At the GGA-PBE level, NiCoO2 in R-3m, no. 166 (cell parameters taken from PtCoO2) shows a net moment of 0.19 μB/atom.

According to PBE+U, Co2Mn3SbO8 in R-3m, no. 166 has a net moment of 0.57 μB/atom.